With r²SCAN+rVV10, we obtain for HfO<sub>2</sub> in space group Pca2₁ (No. 29) ((011) film at 0% biaxial strain) a volume per cation of 33.10 Å3, a mean polar shift of the anions from ideal fluorite positions of 0.287 Å and a (σ<sub>xx</sub> + σ<sub>yy</sub>)/2 with z along the plane normal, tensile positive of 0.0 GPa. Calculations on tetragonal P42/nmc ZrO<sub>2</sub> with Ce substituting 6.25% of the cations (clamped to the polar phase's (001) plane at 0% biaxial strain, in its own lowest orientation, one quasi-random Zr30Ce2O64 cell) with r²SCAN+rVV10 yield a volume per cation of 34.30 Å3 and a (σ<sub>xx</sub> + σ<sub>yy</sub>)/2 with z along the plane normal, tensile positive of 1.5 GPa. With r²SCAN+rVV10, we obtain for Pca2_1 Hf<sub>0.5</sub>Zr<sub>0.5</sub>O<sub>2</sub>:Si with 6.25% Si on the cation sublattice and 1.56% uncompensated O vacancies on the O sublattice (stress-free, one quasi-random Hf15Zr15Si2O63 cell) a volume per cation of 33.38 Å3 and a mean polar shift of the anions from ideal fluorite positions of 0.211 Å. With r²SCAN+rVV10, we obtain for wurtzite GaN ((0001) film at +2% biaxial strain) a volume per cation of 23.30 Å3, a c/a lattice parameter ratio of 1.581, an average internal structural parameter u of 0.3815 and a (σ<sub>xx</sub> + σ<sub>yy</sub>)/2 with z along the plane normal, tensile positive of 8.4 GPa. Calculations on Pca21-phase ZrO<sub>2</sub> doped with 3.12% La and 3.12% Y (cation-site basis) and containing 1.56% compensating O vacancies (O-site basis) (stress-free, one quasi-random Zr30LaYO63 cell, lowest unconstrained path found for polarization reversal in 32 formula units) with r²SCAN+rVV10 yield a transition-state volume per cation of 34.45 Å3 and a calculated E<sub>gap</sub> (at the transition state) of 4.05 eV. Calculations on layered hexagonal AlN alloyed with Mg and Ta (16.7% and 8.33% of the cation sublattice, respectively), flat layers imposed (clamped to the wurtzite phase's (0001) plane at -2% biaxial strain, one quasi-random Al36Mg8Ta4N48 cell) with r²SCAN+rVV10 yield a volume per cation of 19.13 Å3, a c/a lattice parameter ratio of 1.460 and a (σ<sub>xx</sub> + σ<sub>yy</sub>)/2 with z along the plane normal, tensile positive of -44.5 GPa. With r²SCAN+rVV10, we obtain for La/Ta co-doped tetragonal ZrO<sub>2</sub> (P42/nmc) with 6.25% La and 6.25% Ta on the cation sites (stress-free, one quasi-random Zr28La2Ta2O64 cell) a volume per cation of 34.28 Å3. Calculations on polar orthorhombic (Pca21) Hf0.5Zr0.5O2 with Y on 12.5% of the cation sites and Nb on 12.5% of the cation sites (stress-free, one quasi-random Hf12Zr12Y4Nb4O64 cell) with r²SCAN+rVV10 yield a volume per cation of 33.87 Å3 and a mean polar shift of the anions from ideal fluorite positions of 0.284 Å. With r²SCAN+rVV10, we obtain for layered hexagonal (held flat) AlN with Zn on 16.7% of the cation sites and Si on 16.7% of the cation sites (stress-free, one quasi-random Al32Zn8Si8N48 cell) a volume per cation of 19.60 Å3 and a c/a lattice parameter ratio of 1.283. Calculations on the tetragonal (P42/nmc) phase of ZrO<sub>2</sub> doped with Sc on 12.5% of cation sites, with 3.12% of the O sites vacant for charge compensation (stress-free, one quasi-random Zr28Sc4O62 cell) with r²SCAN+rVV10 yield a volume per cation of 33.17 Å3. With r²SCAN+rVV10, we obtain for HfO<sub>2</sub> (Pca2₁) doped with Si at 6.25% of the cation sublattice ((001) film at +1% biaxial strain, one quasi-random Hf30Si2O64 cell, uniform polarization reversal through the tetragonal structure) (remark: the polar phase is strongly distorted; the tetragonal structure is distorted) a transition-state volume per cation of 33.54 Å3 and a calculated E<sub>gap</sub> (at the transition state) of 4.93 eV. With r²SCAN+rVV10, we obtain for tetragonal P42/nmc ZrO<sub>2</sub> with Si substituting 6.25% of the cations (clamped to the polar phase's (001) plane at 0% biaxial strain, in its own lowest orientation, one quasi-random Zr30Si2O64 cell) (remark: the tetragonal cell is distorted, and is tetragonal only on average) a volume per cation of 33.80 Å3 and a (σ<sub>xx</sub> + σ<sub>yy</sub>)/2 with z along the plane normal, tensile positive of 1.0 GPa.